Calculated properties

| formula | space group | case | theory | remark | vacuum work function [eV] | observed |
|---|---|---|---|---|---|---|
| rhombohedral CoRu intermetallic | R-3m | (11-20) face, 6.4 Å thick layer | DFT (PBEsol) | - | 4.62 | - |
| bcc Nb(1 1 0) surface | - | 9.3 Å thick layer | DFT (PBE) | - | 4.51 | work function 4.33 eV ((110) face, photoelectric) |
| monoclinic titanium tin selenide TiSnSe₄ | P2/m | nanosheet, 4L | r2SCAN meta-GGA | - | 6.01 | - |
| cubic VZn₃ intermetallic | Pm-3m | (1 1 1) face, 6.5 Å thick layer | AM05 | - | 3.67 | - |
| orthorhombic platinum nickel silicide PtNiSi₂(0 1 0) surface | Pmc2₁ | 5.9 Å thick layer | DFT (PBE) | - | 4.74 | - |
| AlZr₂C MAX phase(11-20) surface | P6₃/mmc | 6.5 Å thick layer | DFT-LDA | - | 3.22 | - |
| rhombohedral Ag₂In intermetallic | R-3m | (11-20) face, 4.7 Å thick layer | r2SCAN meta-GGA | - | 4.39 | - |
| ScHf₃ intermetallic | - | slab model of the (0001) surface, thickness ≈ 10 Å, Cd substituted for the outermost Hf | DFT (PBE) | - | 3.95 | - |
| tetragonal niobium arsenide NbAs(1 0 0) surface | I4₁md | 6.9 Å thick layer | DFT (PBEsol) | - | 4.63 | - |
| cubic GaHg intermetallic | P2₁3 | (0 0 1) face, 5.7 Å thick layer | DFT (PBE) | - | 4.29 | - |
| fcc Au(1 1 1) surface | - | 16.5 Å thick layer | r²SCAN+D3(BJ) | - | 5.09 | work function 5.3 eV (single crystal, (111) face) |
| tetragonal LaCuAl₃ intermetallic | I4mm | (1 0 0) face, 8.6 Å thick layer | PBE+D3(BJ) | - | 3.90 | - |
| trigonal titanium niobium carbide TiNbC(11-20) surface | P3m1 | 4.6 Å thick layer | r2SCAN meta-GGA | - | 3.44 | - |
| CaSrPBr | - | slab model of the (110) surface, about 9 Å thick, orientation given in the ordered crystal's axes, with zinc in place of the outermost calcium | DFT (PBE) | - | 4.10 | - |
| hexagonal cobalt germanide Co₃Ge₂(11-20) surface | P-6m2 | 7.9 Å thick layer | r²SCAN+rVV10 | doubtful | 4.81 | - |
| WTiO4 | I-4m2 | (100) surface, 7.9 Å film | DFT (PBEsol) | - | 4.00 | - |
| 1T-PtSSe | - | nanosheet, 3L | PBE+D3(BJ) | doubtful | 5.59 | - |
| rhombohedral GeSb₂Te₄(10-11) surface | - | 11.2 Å thick layer | DFT (PBE) | - | 4.78 | - |
| tetragonal lanthanum rhodium silicide LaRhSi₃(1 0 0) surface | I4mm | 4.2 Å thick layer | optB88-vdW | - | 4.28 | - |
| hexagonal La₃Y intermetallic | P6₃/mmc | (0001) face, 6.0 Å thick layer | optB86b-vdW | - | 3.45 | - |
| orthorhombic Co₃Fe₂Ni intermetallic | Pmm2 | (1 1 0) face, 8.1 Å thick layer | DFT (PBEsol) | - | 5.13 | - |
| AgAl₃ intermetallic | - | slab model of the (11-20) surface, thickness t ≈ 10 Å | r2SCAN meta-GGA | - | 4.16 | - |
| cubic Ag(0 0 1) surface | Fm-3m | 12.4 Å thick layer | DFT (PBE) | - | 4.26 | work function 4.64 eV (fcc, single crystal, (001) face) |
| monoclinic AgCu₂Al₃ intermetallic | C2 | (1 0 0) face, 9.1 Å thick layer | r2SCAN meta-GGA | - | 4.50 | - |
| W2ZrMoSe8 | - | sheet | r²SCAN+rVV10 | - | 5.59 | - |
| NbWO4 | I-4m2 | (100) surface, 4.0 Å film | DFT (PBE) | - | 3.93 | - |
| tetragonal W₂Ga₅ intermetallic | P4/mbm | (1 0 0) face, 13.6 Å thick layer | r²SCAN+rVV10 | - | 4.75 | - |
| trigonal InBP₂(11-20) surface | P3m1 | 5.4 Å thick layer | DFT (PBEsol) | - | 5.00 | - |
| tantalum carbide TaC | - | slab model of the (110) surface, thickness t ≈ 8 Å | optB88-vdW | - | 4.49 | - |
| PdNiGe | P4/nmm | (100) surface, 7.3 Å film | RPBE | - | 4.23 | - |
| 2H-NbS₂ | - | nanosheet, 1-layer-thick film | r2SCAN meta-GGA | - | 6.18 | - |
| cubic NiCu₂ intermetallic | Fm-3m | (1 1 1) face, 15.9 Å thick layer | HSE06 hybrid DFT | - | 5.05 | - |